{"formula": "Sr₂SnN", "sg": "Cmcm, orthorhombic", "xc": "r²SCAN+rVV10", "N(EF) [per eV per atom]": 0.24}
{"formula": "KCuTeSe₃", "sg": "P2₁/m, monoclinic", "xc": "r²SCAN+rVV10", "N(EF) [per eV per atom]": 0.15}
{"formula": "GaCr₂Se₄", "sg": "Fd3̄m, cubic", "xc": "r2SCAN", "N(EF) [per eV per atom]": 0.28}
{"formula": "Ta₆Ni₁₆Ge₇", "sg": "Fm3̄m, cubic", "xc": "r2SCAN", "N(EF) [per eV per atom]": 0.62}
{"formula": "Sr2Ru2As2N", "sg": "C2/m", "xc": "r2SCAN", "N(EF) [per eV per atom]": 0.45}
{"formula": "TaNb₆Ga", "sg": "Pm3̄, cubic", "xc": "r2SCAN", "N(EF) [per eV per atom]": 0.74}
{"formula": "Zr₅Ru", "sg": "C2/m, monoclinic", "xc": "r2SCAN", "N(EF) [per eV per atom]": 1.16}
{"formula": "PdPt₂Ga₂", "sg": "C2/m, monoclinic", "xc": "r2SCAN", "N(EF) [per eV per atom]": 0.25}
{"formula": "SrScPt₂", "sg": "P4/mmm, tetragonal", "xc": "r2SCAN", "N(EF) [per eV per atom]": 0.51}
{"formula": "SrPd2As2", "sg": "I4/mmm", "xc": "r2SCAN", "N(EF) [per eV per atom]": 0.29}
{"formula": "BaSrCu₂Sb₂", "sg": "P3̄m1, trigonal", "xc": "r²SCAN+rVV10", "N(EF) [per eV per atom]": 0.061}
{"formula": "TlAgPdBr5", "sg": "C2/c", "xc": "r²SCAN+rVV10", "N(EF) [per eV per atom]": 0.066}
{"formula": "LaIrAl₅", "sg": "P4/mmm, tetragonal", "xc": "r2SCAN", "N(EF) [per eV per atom]": 0.24}
{"formula": "MgScHfS₄", "sg": "Imma, orthorhombic", "xc": "r2SCAN", "N(EF) [per eV per atom]": 0.37}
{"formula": "Nb₂Co₂Ni", "sg": "Immm, orthorhombic", "xc": "r2SCAN", "N(EF) [per eV per atom]": 0.73}
{"formula": "Sr₂Pd₄AuSn₃", "sg": "P4̄m2, tetragonal", "xc": "r2SCAN", "N(EF) [per eV per atom]": 0.45}